DFT results

Calculations on the (103) face of Cu$_{2}$ErSi$_{2}$ in I4/mmm (terminated by Cu over Si) with r2SCAN meta-GGA yield a directionally averaged tensile surface stress of 0.6 N/m.
With r2SCAN meta-GGA, we obtain for the (10-11) surface of MnNi4Ga3 in R-3m (ending in half a plane of Ga over Ni, Ga, Ni and Mn) a directionally averaged tensile surface stress of 2.3 N/m.
Calculations on the (101) facet of RbPrTe<sub>4</sub> in P4/nbm (top layer Te, then Te) with r²SCAN+rVV10 (remark: 4f levels left out) yield a directionally averaged tensile surface stress of 0.6 N/m.
With r2SCAN meta-GGA, we obtain for the (10-11) facet of MgZr<sub>2</sub> in R-3m (top layer Zr, then Mg) a directionally averaged tensile surface stress of 0.7 N/m.
Calculations on the (100) facet of L21 YAu<sub>2</sub>In (top layer a half layer of Au, then YIn) with r2SCAN meta-GGA yield a directionally averaged tensile surface stress of 0.6 N/m.
Calculations on the (010) facet of diindium pentatelluride(I) (top layer Te, then Te and Te) with r²SCAN+rVV10 yield a directionally averaged tensile surface stress of 0.2 N/m.
Calculations on the (110) surface of Mn2FeSi in F-43m (ending in Mn2FeSi over Mn2FeSi) with r2SCAN meta-GGA yield a directionally averaged tensile surface stress of 0.0 N/m.
Calculations on the (001) facet of NbFeP in Pnma (top layer Fe, then P) with r2SCAN meta-GGA yield a directionally averaged tensile surface stress of 2.5 N/m.
With r2SCAN meta-GGA, we obtain for the (110) facet of Pt<sub>3</sub>Ge in C2/m (top layer Pt<sub>2</sub>Ge, then Pt) a directionally averaged tensile surface stress of 3.8 N/m.
With r2SCAN meta-GGA, we obtain for the (10-10) facet of C14 HfFe<sub>2</sub> in P6<sub>3</sub>/mmc (top layer Hf<sub>2</sub>Fe, then 2 Fe) a directionally averaged tensile surface stress of 2.5 N/m.
With r2SCAN meta-GGA, we obtain for the (010) facet of Ag<sub>3</sub>SeF<sub>2</sub> in Immm (top layer Ag<sub>3</sub>SeF<sub>2</sub>, then Ag<sub>3</sub>SeF<sub>2</sub>) a directionally averaged tensile surface stress of -0.3 N/m.
Calculations on the (001) facet of alpha-Ta<sub>3</sub>P (top layer a half layer of TaP, then 2 Ta) with r2SCAN meta-GGA yield a directionally averaged tensile surface stress of 3.8 N/m.
With r2SCAN meta-GGA, we obtain for the (100) facet of TiTaMoGa in P4mm (top layer a half layer of MoGa, then TiTa) a directionally averaged tensile surface stress of 2.1 N/m.
With r²SCAN+rVV10, we obtain for the (210) facet of rocksalt lead(II) sulfide (top layer PbS, then PbS) a directionally averaged tensile surface stress of 0.1 N/m.
Calculations on the (10-11) facet of SrCa<sub>2</sub>LaAu<sub>4</sub> in R-3m (top layer a half layer of Sr, then Au) with r2SCAN meta-GGA yield a directionally averaged tensile surface stress of 0.5 N/m.
Calculations on the (10-10) facet of Zr<sub>2</sub>N<sub>2</sub>Se in P6<sub>3</sub>/mmc (top layer a half layer of Se, then ZrN) with r2SCAN meta-GGA yield a directionally averaged tensile surface stress of 1.6 N/m.
Calculations on the (110) facet of Au<sub>4</sub>Ga<sub>3</sub> in I4/mmm (top layer Au<sub>4</sub>Ga<sub>3</sub>, then Au<sub>4</sub>Ga<sub>3</sub>) with r2SCAN meta-GGA yield a directionally averaged tensile surface stress of 2.2 N/m.
With r2SCAN meta-GGA, we obtain for the (101) surface of TiRh4In3 in I4/mmm (ending in half a plane of In over Rh) a directionally averaged tensile surface stress of 3.5 N/m.
With r2SCAN meta-GGA, we obtain for the (001) facet of BaMg<sub>2</sub>P<sub>2</sub> in I4/mmm (top layer a half layer of Ba, then P) a directionally averaged tensile surface stress of -0.6 N/m.
With r2SCAN meta-GGA, we obtain for the (010) facet of Sr<sub>3</sub>In<sub>4</sub>Pb in Cmcm (top layer 2 Sr, then 2 In) a directionally averaged tensile surface stress of 0.8 N/m.
Calculations on the (001) surface of Mg4NiPt3 in I4/mmm (ending in half a plane of Pt over 2 Mg) with r2SCAN meta-GGA yield a directionally averaged tensile surface stress of 1.2 N/m.
Calculations on the (100) facet of LiCa<sub>2</sub>InGe<sub>2</sub> in Pnma (top layer Li (out of LiCa), then Ca (out of LiCa) and CaIn) with r2SCAN meta-GGA yield a directionally averaged tensile surface stress of 0.4 N/m.
With r2SCAN meta-GGA, we obtain for the (10-10) surface of NdCuSi in P63/mmc (ending in half a plane of Nd over CuSi) a directionally averaged tensile surface stress of -0.1 N/m.
Calculations on the (001) facet of Lu<sub>2</sub>O<sub>2</sub>(O<sub>2</sub>) in C2/m (top layer O, then Lu) with r2SCAN meta-GGA yield a directionally averaged tensile surface stress of 4.7 N/m.
With r2SCAN meta-GGA, we obtain for the (01-11) facet of divanadium carbide in P-3m1 (top layer V, then C) a directionally averaged tensile surface stress of 2.0 N/m.
With r2SCAN meta-GGA, we obtain for the (010) facet of scandium monogermanide in Cmcm (top layer Sc, then Ge) a directionally averaged tensile surface stress of 0.8 N/m.
Calculations on the (201) facet of HfZr<sub>2</sub>Si<sub>2</sub> in P4/mbm (top layer Si, then Zr) with r2SCAN meta-GGA yield a directionally averaged tensile surface stress of 1.6 N/m.
With r2SCAN meta-GGA, we obtain for the (10-2) facet of CaAs<sub>2</sub> in P2<sub>1</sub>/m (top layer As, then Ca, As and As) a directionally averaged tensile surface stress of 1.1 N/m.
With r²SCAN+rVV10, we obtain for the (001) surface of K2AgTaS4 in Fddd (ending in K over 2 S) a directionally averaged tensile surface stress of 0.2 N/m.
Calculations on the (110) surface of Au2MnAl in Fm-3m (ending in Au2MnAl over Au2MnAl) with r2SCAN meta-GGA yield a directionally averaged tensile surface stress of 2.8 N/m.
With r2SCAN meta-GGA, we obtain for the (110) surface of Ti5RhSb2 in I4/mcm (ending in half a plane of Ti2Sb2 over 2 Ti) a directionally averaged tensile surface stress of 1.5 N/m.
With r2SCAN meta-GGA, we obtain for the (010) surface of CsCO2N6 in P21/c (ending in O over CsN) a directionally averaged tensile surface stress of 0.1 N/m.